[r2SCAN+rVV10] gallium bismuthide (GaBi) (C2/m, no. 12): elastic tensor component C11 = 87.1 GPa, elastic tensor component C12 = 26.7 GPa, elastic tensor component C13 = 44.7 GPa, elastic tensor component C22 = 95.2 GPa, elastic tensor component C23 = 32.3 GPa, elastic tensor component C33 = 92.0 GPa
[DFT-r2SCAN] ZnScRhO4 (Imma, no. 74): dE_g/dP = 8.7 meV/GPa, calculated volume deformation potential of the band gap aV = -1.55 eV, calculated direct band gap deformation potential ∂Eg,dir/∂ln V = -1.55 eV, bulk modulus = 178 GPa
[r2SCAN+rVV10] Ag3Bi3MnSe8 (R-3m, no. 166): magnetic moment = 0.22 Bohr magnetons per atom
[DFT-r2SCAN] Ca8MgZn2 (C2/m, no. 12): magnetic moment = 0.01 Bohr magnetons per atom